Calculated properties

1. CrLiO4Rb in P6_3, hexagonal: GW (G0W0 from HSE06) calculated E_g^dir 6.630 eV
2. PbCdTe2 in P-4m2: HSE06 hybrid DFT calculated E_g^dir 1.610 eV
3. RbYIn2Br6 in R3, +1.6% biaxial strain in the (10-10) plane: r²SCAN+rVV10 calculated E_g^dir 3.651 eV
4. ZrHfSe2Te2 in P2/m, +3% uniaxial strain along [100], other dimensions held: HISS calculated E_g^dir 0.490 eV
5. SrCaS2O8 in R-3, +1.6% uniaxial strain along [0001]: HSE12 calculated E_g^dir 8.554 eV
6. Ca4MgO6Sr in C2/m, monoclinic: r2SCAN meta-GGA calculated E_g^dir 4.593 eV
7. ILiO2 in Cmcm, orthorhombic: r²SCAN+D3(BJ) calculated E_g^dir 2.110 eV
8. C10H5ClO3 in P-1, triclinic, P = 4 GPa: DD-r²SCANH calculated E_g^dir 5.042 eV
9. Ga7InSe5Te3 in P3m1, trigonal, (0001) biaxial strain, ε = +1.5%: DFT-LDA (remark: doubtful: the gap is so narrow that the bands may be crossed or inverted) calculated E_g^dir 0.032 eV
10. CaCl8SrZn2 in I-4, tetragonal: HSE06 hybrid DFT calculated E_g^dir 5.963 eV, median optical transition energy E_med 10.85 eV
11. BeCd3S4 in I-42m: HSE06 hybrid DFT calculated E_g^dir 2.723 eV, hole effective mass (harmonic mean over directions) 0.437 m_e
12. CdO2Pb4S12Sr4Zn in P-4, tetragonal: HSE06 hybrid DFT calculated E_g^dir 1.956 eV, G_VRH 17.97 GPa, isotropic Young's modulus in the Voigt–Reuss–Hill (VRH) scheme 46.68 GPa, C11 63.79 GPa, C12 31.31 GPa, C13 20.86 GPa